At the HSE level, the point defect As_S in Al2SSe2 in I41md (1 of 6 replaced) shows a lattice parameter a of 7.006 Å, a c-axis length of 11.23 Å, a mean distance between the dopant and its 2 nearest neighbours of 2.429 Å and a per-atom volume change ΔV/V0 of 0.279 %.